Computed values

- CoAlSi (space group No. 216): SOGGA density of states within about 0.4 eV of the Fermi level 0.643 states/eV per atom
- ordered PbSe0.25Te0.75 (space group No. 2), aluminum substituting for lead (next to 1 Se and 5 Te), 1 in 16: r²SCAN+rVV10 substitution energy 0.97 eV
- Nb3Ni2 (space group No. 139), (110) surface, 9.0 Å film: r2SCAN mean distance to the nearest neighbour 2.551 Å, distance between the film's outermost nuclei 6.935 Å, shortest distance between two atoms 2.446 Å
- MgLa2PtO6 (space group No. 14): PBEsol (remark: without LO-TO splitting) top optical phonon 664 cm⁻¹